Computed values

Pb2SiO4 (Pnma) by r²SCAN → energy of formation -2.07 eV per atom [measured: Pb2SiO4 (phase not stated): formation enthalpy = -1363.1 kJ/mol (298 K)]